Computed values

[r2SCAN with spin–orbit coupling] Hg2As3Br [C2/c], CB electrons: maximum S²σ/τ at 300 K = 9.2 ×10¹⁰ W/(m K² s), maximum S²σ/τ at 600 K = 25 ×10¹⁰ W/(m K² s), maximum S²σ/τ at 900 K = 40 ×10¹⁰ W/(m K² s)
[HSE06 with spin–orbit coupling] Ba2Ag2HfSe5 [C2/m], CB electrons: 900 K Seebeck coefficient when doped to 1e+18 carriers per cubic centimeter = -508 uV/K, 900 K Seebeck coefficient when doped to 1e+19 carriers per cubic centimeter = -390 uV/K, 900 K Seebeck coefficient when doped to 1e+20 carriers per cubic centimeter = -200 uV/K, 900 K Seebeck coefficient when doped to 1e+21 carriers per cubic centimeter = -44 uV/K
[HSE06 with spin–orbit coupling] ZnIn2SeS3 [P2/m], CB electrons: 900 K Seebeck coefficient when doped to 1e+18 carriers per cubic centimeter = -473 uV/K, 900 K Seebeck coefficient when doped to 1e+19 carriers per cubic centimeter = -287 uV/K, 900 K Seebeck coefficient when doped to 1e+20 carriers per cubic centimeter = -165 uV/K
[r2SCAN+U] Mg2NiWO6 [R3]: mean onsite force constant of the magnesium atoms = 169 N/m, mean onsite force constant of the nickel atoms = 180 N/m, mean onsite force constant of the tungsten atoms = 649 N/m, mean onsite force constant of the oxygen atoms = 234 N/m
[r2SCAN with spin–orbit coupling] distorted-rutile NbO2 [I41/a], hole carriers (remark: The undoped crystal's own electrons and holes change the coefficient by 10 μV/K or more up to 10¹⁹ per cm³ at 600 K and up to 10²⁰ at 900 K, and the second set's often at heavier doping and lower temperature too. Those values, of which some even have their sign reversed, hang on the gap, and on giving electrons and holes the same relaxation time. r2SCAN usually makes a gap too narrow. HSE06 gives these bands a gap of 1.49 eV; The holes are so heavy that they may hop rather than move in bands, which the calculation assumes): 300 K Seebeck coefficient when doped to 1e+18 carriers per cubic centimeter = 736 uV/K, 300 K Seebeck coefficient when doped to 1e+19 carriers per cubic centimeter = 538 uV/K, 300 K Seebeck coefficient when doped to 1e+20 carriers per cubic centimeter = 342 uV/K, 300 K Seebeck coefficient when doped to 1e+21 carriers per cubic centimeter = 175 uV/K
[r2SCAN with spin–orbit coupling] BaZnZr2N4 [Cmcm], hole carriers (remark: The undoped crystal's own electrons and holes change the coefficient by 10 μV/K or more up to 10¹⁹ per cm³ at 900 K, and the second set's often at heavier doping and lower temperature too. Those values hang on the gap, and on giving electrons and holes the same relaxation time. r2SCAN usually makes a gap too narrow. HSE06 gives these bands a gap of 1.49 eV): 600 K Seebeck coefficient when doped to 1e+18 carriers per cubic centimeter = 706 uV/K, 600 K Seebeck coefficient when doped to 1e+19 carriers per cubic centimeter = 510 uV/K, 600 K Seebeck coefficient when doped to 1e+20 carriers per cubic centimeter = 314 uV/K, 600 K Seebeck coefficient when doped to 1e+21 carriers per cubic centimeter = 134 uV/K
[DFT (r2SCAN)] CsCl-type LiAg [Pm-3m]: phonon energy ħω below which 50% of the resistivity ρ(77 K) arises = 6.6 meV
[r2SCAN with spin–orbit coupling] Au3SbS3 [R3c]: thermoelectric power of the undoped crystal parallel to the a axis at 900 K = -502 uV/K, undoped thermopower at 900 K with ∇T along c = -594 uV/K
[r2SCAN+rVV10 and r2SCAN] Y2In2SeS3 [P3m1] (remark: signs depend on the cell's orientation): piezoelectric stress coefficient e15 = -0.15 C/m², piezoelectric stress coefficient e22 = -0.09 C/m², piezoelectric stress coefficient e31 = -0.54 C/m², piezoelectric stress coefficient e33 = -1.13 C/m²
[r2SCAN+rVV10] Ag2MnAlSe4 [I-4]: vibrational free energy F_vib at T = 50 K = 26 meV atom⁻¹, vibrational free energy F_vib at T = 100 K = 20 meV atom⁻¹, vibrational free energy F_vib at T = 200 K = -6 meV atom⁻¹, vibrational free energy F_vib at T = 298 K = -43 meV atom⁻¹, vibrational free energy F_vib at T = 600 K = -198 meV atom⁻¹, vibrational free energy F_vib at T = 1000 K = -463 meV atom⁻¹
[r2SCAN with spin–orbit coupling] AgInW2O8 [P2/c], CB electrons: 300 K Seebeck coefficient when doped to 1e+18 carriers per cubic centimeter = -727 uV/K, 300 K Seebeck coefficient when doped to 1e+19 carriers per cubic centimeter = -529 uV/K, 300 K Seebeck coefficient when doped to 1e+20 carriers per cubic centimeter = -333 uV/K, 300 K Seebeck coefficient when doped to 1e+21 carriers per cubic centimeter = -148 uV/K
[HSE06 with spin–orbit coupling] Rb2HgO2 [I4/mmm], holes: maximum S²σ/τ at 300 K = 17 ×10¹⁰ W/(m K² s), maximum S²σ/τ at 600 K = 31 ×10¹⁰ W/(m K² s), maximum S²σ/τ at 900 K = 33 ×10¹⁰ W/(m K² s)
[DFT (r2SCAN)] AlCr5Se8 [F-43m], at 300 K: phonon frequency below which 50% of the heat is carried = 41 1/cm, phonon frequency below which 90% of the heat is carried = 97 1/cm
[r2SCAN+U] LiMn4O8 [P212121] (remark: without LO-TO splitting): top zone-centre optical mode = 667 1/cm
[DFT (r2SCAN)] MgHgO2 [C2/c], at a temperature of 300 K: phonon frequency below which 50% of the heat is carried for a grain size of 100 nm = 83 1/cm, phonon frequency below which 90% of the heat is carried for a grain size of 100 nm = 227 1/cm
[DFT (r2SCAN)] ZnSiAsP [Cc], at a temperature of 600 K: cubic-to-harmonic force ratio in percent at classical thermal displacements = 22, percent 4-phonon contribution to τ⁻¹ of heat-carrying phonons = 12, wave-like tunneling share of κL in percent = 1